Computed values

According to r²SCAN, vanadium on the lithium site in ferroelectric LiNbO3 (remark: this charge state isn't settled) has a V site-projected magnetic moment inside the PAW augmentation sphere, defect charge +3 of 0.96 μ_B, a V site-projected magnetic moment inside the PAW augmentation sphere, defect charge +2 of 1.74 μ_B and a V site-projected magnetic moment inside the PAW augmentation sphere, defect charge +1 of 2.22 μ_B.